Simulation summary

Formula  Symmetry  Theory  Density [g/cm3]  avg. NN distance rNN [Å]  Unit-cell parameter a [Å]  Cell length c [Å]  Average In-site bond length (9 nearest neighbors) [Å]
Ca4InBi  P4mm  r2SCAN  3.951  3.254  4.878  8.550  3.394